HSE06 gives Pt substituting for Ni (site 3 of 5) in Mn2Fe3Ni7 (F222) (14.3% Pt) a DOS within ~0.4 eV of E$_{F}$ of 0.272 states/eV per atom, a spin polarization P close to the Fermi level of -17.67 %, a total magnetic moment per cell of 22.55 μB and a largest on-site spin moment of 3.975 μB.
r2SCAN-L predicts that the Sn$_{\mathrm{Ga}}$ defect in Cu$_{2}$GaHf$_{2}$ (P4/mbm) (1/6 substitution) has a DOS within ~0.4 eV of E$_{F}$ of 0.542 states/eV per atom.
r²SCAN predicts that F substituting for O (3-fold site) in SrCu2O3 (Cmmm) (8.33% F) has a DOS within ~0.4 eV of E$_{F}$ of 0.300 states/eV per atom.
MS-PBEl predicts that the Ta$_{\mathrm{Ca}}$ defect in CaRh$_{3}$Sn$_{2}$ (P6mm) (1/6 substitution) has a DOS within ~0.4 eV of E$_{F}$ of 0.473 states/eV per atom.
r2SCAN+rVV10 gives the neutral Au$_{\mathrm{Ag}}$ defect (site 3 of 7) in Ag$_{7}$Au$_{3}$In$_{2}$ (P3m1) (48-atom supercell) a DOS within ~0.4 eV of E$_{F}$ of 0.307 states/eV per atom.
HSE06 predicts that the Sc$_{\mathrm{Ti}}$ defect (site 4 of 5) in C$_{8}$Nb$_{3}$Ti$_{5}$ (R3m) (x_Sc = 6.67%) has a DOS within ~0.4 eV of E$_{F}$ of 0.197 states/eV per atom.
r²SCAN gives Cu$_{5}$Mg (F$\bar{4}$3m) a DOS within ~0.4 eV of E$_{F}$ of 0.343 states/eV per atom.
OFR2 gives AlFeSi (I4mm) a DOS within ~0.4 eV of E$_{F}$ of 0.204 states/eV per atom, a spin polarization P close to the Fermi level of 58.96 % and a largest on-site spin moment of 1.112 μB.
vdW-DF-cx predicts that a neutral Sb-on-Bi antisite in Ca4Bi2Sb (I-42d) (28-atom cell) has a DOS within ~0.4 eV of E$_{F}$ of 0.614 states/eV per atom.
BEEF-vdW gives Pt$_{2}$Ta$_{5}$W (P$\bar{4}$m2) a DOS within ~0.4 eV of E$_{F}$ of 1.008 states/eV per atom and a ΔH$_{mix}$ relative to W$_{3}$Pt (Pm$\bar{3}$n) and Ta$_{3}$Pt (Pm$\bar{3}$n) of -1.523 meV atom⁻¹.
r²SCAN predicts that Pd$_{3}$PtZn$_{2}$ (P4/mmm) has a DOS within ~0.4 eV of E$_{F}$ of 0.577 states/eV per atom, an isotropic shear modulus μ (Hill approximation) of 61.70 GPa, a VRH Young's modulus of 166.3 GPa, a C$_{11}$ of 267.8 GPa, a C$_{12}$ of 114.3 GPa and a C$_{13}$ of 165.7 GPa.
HSE06 predicts that a neutral C vacancy (site 1 of 2) in Ge2Si2C (Cm) (50-atom cell) has a DOS within ~0.4 eV of E$_{F}$ of 0.076 states/eV per atom.
HISS gives a neutral Cu-on-Pt antisite in PtCu5 (Cm) (36-atom cell) a DOS within ~0.4 eV of E$_{F}$ of 0.234 states/eV per atom.
HISS gives the In$_{\mathrm{Ru}}$ defect in B2 AlRu (1/16 substitution) a DOS within ~0.4 eV of E$_{F}$ of 0.349 states/eV per atom.
GAM predicts that a neutral Fe vacancy (next to 4 Fe, 6 Ni and 2 Pd) in Fe6PdNi5 (Cmmm) (36-atom cell) has a DOS within ~0.4 eV of E$_{F}$ of 0.801 states/eV per atom, a spin polarization P close to the Fermi level of -66.11 % and a largest on-site spin moment of 3.022 μB.
r²SCAN gives Au substituting for Fe (site 2 of 2) in MnFe6Ga (P-6m2) (1 in 18) a DOS within ~0.4 eV of E$_{F}$ of 0.718 states/eV per atom, a spin polarization P close to the Fermi level of -54.07 %, a total magnetic moment per cell of 54 μB and a largest on-site spin moment of 3.495 μB.